Simulation summary

formula  case  functional  remark  result
amorphous SiO2 with 4.1 OH per nm²  reaction O-H* + O-Sb(OEt)2* → (O)2Sb(OEt)* + EtOH (later ligand exchange; following O-H* + Sb(OEt)3 → O-Sb(OEt)2* + EtOH; the grafted Sb is bonded to one O of the surface), 1.45 nm² cell  transition-state theory on ωB97M-V//r²SCAN+rVV10 with a CCSD(T) cluster correction  r2SCAN+rVV10 missed its lab check on barriers; one patch of a glass that a learned potential made  log10 of the rate constant in s⁻¹ at 100 °C 2.3; log10 of the rate constant in s⁻¹ at 200 °C 4.5; log10 of the rate constant in s⁻¹ at 300 °C 5.9; log10 of the rate constant in s⁻¹ at 400 °C 6.9
β-Si3N4(0001) surface with 6.0 NH2 groups and 6.0 NH groups per nm²  etch step (*N)2(*NH)Si(SH) + HCl(g) → (*N)2(*NH)SiCl + H2S(g) (HCl replacing SH), A_cell = 1.50 nm²  transition-state theory on HSE06-D3(BJ)//r²SCAN+rVV10 with a CCSD(T) cluster correction  r2SCAN+rVV10 missed its lab check on barriers; a higher saddle may lie on the way; a lower path may exist; a proton is already shared or passed in the adsorbed state; the saddle may be that of another motion  log10(k/s⁻¹) for barrier crossing from the adsorbed state at 25 °C -25.0; log10(k/s⁻¹) for barrier crossing from the adsorbed state at 250 °C -8.1; log10(k/s⁻¹) for barrier crossing from the adsorbed state at 600 °C 0.9